Calculated properties

HfTaN in P4/nmm; r²SCAN; E_surf for the lowest-energy termination of the most easily formed face in the N-rich limit: 1.58 J/m2; Φ (lowest-energy face, lowest-energy termination, N-rich limit): 1.83 eV
YZr4N4 in I4/m; r²SCAN; E_surf for the lowest-energy termination of the most easily formed face in the N-rich limit: 1.46 J/m2; Φ (lowest-energy face, lowest-energy termination, N-rich limit): 2.73 eV
ScTi₅N₄ in C2/m; r²SCAN; E_surf for the lowest-energy termination of the most easily formed face in the N-rich limit: 1.53 J/m2; Φ (lowest-energy face, lowest-energy termination, N-rich limit): 2.56 eV
GaHf₃N₂ in P6₃/mmc; r²SCAN; E_surf for the lowest-energy termination of the most easily formed face in the N-rich limit: 1.73 J/m2; Φ (lowest-energy face, lowest-energy termination, N-rich limit): 3.32 eV